First-principles data

compound; space group; functional; volume [Å³ per atom]
Mg2RuPtCu4; I4/mmm, #139; MS-B86bl; 14
Ta2AgCl12; P-1, #2; HSE06+D3(BJ); 25